{"formula": "Mo1 O9 W2", "sg": "Cmmm", "case": "-1% biaxial strain parallel to (001)", "xc": "DFT-PBE", "longest distance from Mo to its first shell of neighbours [Å]": 1.917, "strain normal to the (001) plane [%]": 0.118}
{"formula": "N2 Nb1 Ti1", "sg": "P4/mmm", "xc": "PET-OMAD-S (machine-learned potential)", "volume [Å³/atom]": 10.0}